Ba3La2Ti2Nb2O15 (P-3m1) by DFT-r2SCAN => theoretical density 6.24 g cm⁻³
InAsS$_3$ (No. 36) by r2SCAN+rVV10 (remark: elastically unstable) => theoretical density 4.36 g cm⁻³
K$_4$V$_2$O$_7$ (No. 12) by DFT-r2SCAN => theoretical density 2.72 g cm⁻³
Ti$_2$Ni$_4$Cu$_3$ (No. 164) by DFT-r2SCAN => theoretical density 8.14 g cm⁻³
Fe$_6$Ge$_2$C (No. 123) by DFT-r2SCAN => theoretical density 7.78 g cm⁻³
PtZnSi (No. 62) by DFT-r2SCAN => theoretical density 10.1 g cm⁻³
Cs$_2$MnV$_2$O$_6$Cl$_2$ (No. 35) by r2SCAN+U => theoretical density 3.56 g cm⁻³
La2Pt4AuGa3 (P-4m2) by DFT-r2SCAN => theoretical density 12.3 g cm⁻³
Ag$_3$InZrTe$_4$ (No. 215) by r2SCAN+rVV10 (remark: elastically unstable) => theoretical density 5.66 g cm⁻³
LiCeCu2P2 (P-3m1) by DFT-r2SCAN => theoretical density 5.89 g cm⁻³
Ba2AlNbS6 (R-3m) by DFT-r2SCAN => theoretical density 4.22 g cm⁻³
Pa3As4 (I-43d) by DFT-r2SCAN => theoretical density 10.4 g cm⁻³
Y6Al3S14 (P3) by DFT-r2SCAN => theoretical density 3.62 g cm⁻³
Ba2Pd3PtAs4 (P-4m2) by DFT-r2SCAN => theoretical density 8.54 g cm⁻³
Sr$_2$AgCuS$_2$F$_2$ (No. 115) by DFT-r2SCAN => theoretical density 5.21 g cm⁻³
Sc4TiO4Se4 (C2/m) by DFT-r2SCAN => theoretical density 4.70 g cm⁻³